DFT results

Compound & Space group & System & Method & Remark & Result \\
\hline
hydroxyl-covered monoclinic HfO$_{2}$(001) with a bridging OH density of 7.6 × 10¹⁴ cm⁻² & - & C atom (in C5HF6O2; bonded to H and 2 C) of reacted hexafluoroacetylacetone (enol) (split into C5HF6O2 (on Hf) and H (on O)), coverage = 0.95/nm2 & HSE06 ΔSCF on r2SCAN+rVV10 geometries & its lab check passed, but had no case like this; other products may be lower & E$_{B}$(C 1s) (adsorbate-free surface E$_{vac}$ = 0, calibrated to one experimental line) 289.87 eV \\
an extra Al atom in amorphous SiO2 of low density & - & charge 0, mean over cells & DD-PBE0 on r2SCAN geometries & not checked against measurements; the glass is a bond-switching model; a saddle is unconfirmed & energy barrier to migrate 10 Å from the most stable site 2.28 eV \\
α-Al$_{2}$O$_{3}$ & - & copper interstitial, net spin moment: 1 μB for charge 0, 0 μB for charge -1, metastable defect configuration for charge -1 & HSE06 & one charge is never the lowest (negative U) & configuration coordinate displacement ΔQ for the 0/-1 transition 4.51 amu^½ Å; ΔR$_{max}$ between charge states 0 and -1 0.43 angstrom \\
zircon-type HfO$_{4}$Si & - & pair made of a nitrogen dopant on an oxygen site and a fluorine dopant on an oxygen site, charge -1, spin 1/2, about Cs symmetry, nucleus: F with 2 Hf at 2.04 to 2.29 Å, part of the defect, 2.57 Å from the atom with the most spin & PBEsol on HSE06 geometries & this charge is never the stable one; in a test radical the isotropic part was over 25% off the all-electron value & ¹⁹F isotropic hyperfine interaction A$_{iso}$ -2.98 MHz; anisotropic hf coupling A$_{aniso}$ of ¹⁹F (A∥ = A$_{iso}$ + 2A_aniso) 0.93 MHz \\
triclinic Ge$_{4}$SSe$_{3}$ & #2 & indium dopant on a germanium site, ordered alloy, Wyckoff 2i, site coordination 1 S + 2 Se, d$_{avg}$ = 2.53 Å & r2SCAN+rVV10 with HSE06 band edges & this method missed its lab check on levels & ZPL position for electron capture by a center of charge 0 0.96 eV; reorganisation energy λ for electron capture by a centre of charge 0 0.22 eV; average phonon energy for electron capture in charge state 0 22 meV; lower-bound estimate of the Huang–Rhys parameter S for electron trapping in charge state 0 9.9; classical barrier for nonradiative electron capture in the 0 charge state 0.64 eV; FWHM at 300 K of the luminescence from electron capture by a centre of charge 0 0.26 eV \\
α-cristobalite SiO$_{2}$ (101) with silanol number α$_{OH}$ = 4.9 nm⁻² (single silanols) & - & N atom (in C10H26MoN3O; bonded to 2 C and Mo) of the adsorbed product of the step O-Mo(NtBu)2(NMe2)* + H2O → O-Mo(NtBu)(NHtBu)(NMe2)(OH)* (earlier: Mo(NtBu)2(NMe2)2 binds at O-H and loses NMe2 as HNMe2), coverage = 0.61/nm2 & r2SCAN ΔSCF on r2SCAN+rVV10 geometries & not checked against measurements; the product may have lower forms & N 1s ΔE$_{B}$ vs. gas-phase Mo(NtBu)2(NMe2)2 N bonded to 2 C and Mo 1.15 eV; initial-state part of the N 1s shift (relative to N bonded to 2 C and Mo in gaseous Mo(NtBu)2(NMe2)2) 1.87 eV; final-state (screening) part of the N 1s shift (relative to N bonded to 2 C and Mo in gaseous Mo(NtBu)2(NMe2)2) -0.72 eV \\
the gas-phase abstraction Rh(EtCp)(cod) + H → Rh(cyclo[CH2CH2CHCHCH2CHCHCH])(EtCp) + H2 & - & cod: 1,5-cyclooctadiene & ωB97X-D3(BJ) & - & ΔS‡(298 K, 1 bar) relative to separated reactants on the doublet surface -96.0 J/(mol K); ZPVE term in the enthalpy barrier for the doublet channel with respect to infinitely separated reactants -6.8 kJ/mol \\
α-quartz GeO2 & P3121 & N on O's site next to interstitial H, charge +1, spin 1/2, about C1 symmetry & r2SCAN on HSE06 geometries & - & net unpaired spin on all germanium atoms combined -0.02 electrons; net unpaired spin on all hydrogen atoms combined 0.04 electrons; net unpaired spin on all nitrogen atoms combined 0.84 electrons; net unpaired spin on all oxygen atoms combined 0.14 electrons \\